DFT results

rigid-ion Morse (force field) gives Sn2GeSiO8 in P2/m a lowest optical phonon frequency at Γ (imaginary shown as negative) of -223.6 cm⁻¹.

MACE-MPA-0+D3(BJ) (machine-learned potential) predicts that monoclinic ordered Ba0.5Sr0.5P2O6 in P2/m has a lowest optical phonon frequency at Γ (imaginary shown as negative) of 83.90 cm⁻¹.

PET-OMat-S (machine-learned potential) gives trigonal ordered In0.5Al0.5Sb in P3m1 a lowest optical phonon frequency at Γ (imaginary shown as negative) of 36.81 cm⁻¹.

SevenNet-l3i5 (machine-learned potential) predicts that Hf2Ta2NbC5 in R-3m has a lowest optical phonon frequency at Γ (imaginary shown as negative) of 73.00 cm⁻¹.

DFT (LDA) gives tetragonal SnBiSbSe4 in I-4m2 a lowest optical phonon frequency at Γ (imaginary shown as negative) of -105.3 cm⁻¹.

SCC-DFTB+LJ (tight binding) predicts that a free-standing 2D crystal of C (biaxial strain ε∥ = -1.2%) has a lowest optical phonon frequency at Γ (imaginary shown as negative) of 769.5 cm⁻¹.

DFT (LDA) predicts that RuNi in P4/mmm (+4.5% shear strain between [001] and [100]) has a lowest optical phonon frequency at Γ (imaginary shown as negative) of 168.0 cm⁻¹.

Stillinger-Weber (force field) gives trigonal Cd2HgS3 in P3m1 (biaxial ε∥ = +1%, (0001) plane) a lowest optical phonon frequency at Γ (imaginary shown as negative) of 60.31 cm⁻¹.

PET-OMAD-S (machine-learned potential) predicts that trigonal Pb3S2Se in P-3m1 has a lowest optical phonon frequency at Γ (imaginary shown as negative) of 42.55 cm⁻¹.

PET-OMat-S (machine-learned potential) gives tetragonal B2PN in P-4m2 (biaxial ε∥ = -1.6%, (001) plane) a lowest optical phonon frequency at Γ (imaginary shown as negative) of 393.0 cm⁻¹.

DFT-PBE gives hexagonal ordered Sn0.5Si0.5C in P63mc (-0.5% uniaxial deformation along [0001]) a lowest optical phonon frequency at Γ (imaginary shown as negative) of 83.64 cm⁻¹ and a direction-averaged optical dielectric constant of 8.416.

DFT-PBEsol gives BaPtSi3 in I4mm (-1.5% uniaxial strain along [001]) a lowest optical phonon frequency at Γ (imaginary shown as negative) of 118.1 cm⁻¹.

DFT (LDA) gives GeS in R3m a lowest optical phonon frequency at Γ (imaginary shown as negative) of 78.27 cm⁻¹.

rigid-ion Morse (force field) predicts that Zr3GeO8 in Immm has a lowest optical phonon frequency at Γ (imaginary shown as negative) of 132.0 cm⁻¹.

SevenNet-l3i5+D3(BJ) (machine-learned potential) gives rhombohedral ordered Mg0.2Cd0.2Zn0.6O in R3m a lowest optical phonon frequency at Γ (imaginary shown as negative) of 38.19 cm⁻¹.

DFT-PBEsol gives orthorhombic perovskite NaTaO3 in Pnma (2 GPa) a lowest optical phonon frequency at Γ (imaginary shown as negative) of 62.30 cm⁻¹, a direction-averaged optical dielectric constant of 5.333 and a polarization-averaged long-wavelength refractive index of 2.309.

PET-OMat-S (machine-learned potential) gives purple gold (AuAl2) (-1.6% uniaxial deformation along [001]) a lowest optical phonon frequency at Γ (imaginary shown as negative) of 198.2 cm⁻¹.

PET-OMAD-S (machine-learned potential) gives orthorhombic ordered In0.75Ga0.25P0.5As0.5 in Pmm2 a lowest optical phonon frequency at Γ (imaginary shown as negative) of 51.38 cm⁻¹.

rVV10 gives cubic BaBrI in F-43m (8 GPa) a lowest optical phonon frequency at Γ (imaginary shown as negative) of 125.7 cm⁻¹.

DFT-r2SCAN predicts that rhombohedral AlBAs2 in R3m has a lowest optical phonon frequency at Γ (imaginary shown as negative) of 96.26 cm⁻¹.

DFT-PBE predicts that a free-standing 2D crystal of GeSSe has a lowest optical phonon frequency at Γ (imaginary shown as negative) of 120.8 cm⁻¹.

PET-OMat-S (machine-learned potential) gives monoclinic Pd3Sn2Sb2 in Cm a lowest optical phonon frequency at Γ (imaginary shown as negative) of 53.66 cm⁻¹.

DFT-PBEsol predicts that AlB2-type ZrB2 has a lowest optical phonon frequency at Γ (imaginary shown as negative) of 461.2 cm⁻¹.

DFT-PBE gives orthorhombic Ga2S2Se in Imm2 a lowest optical phonon frequency at Γ (imaginary shown as negative) of 43.60 cm⁻¹.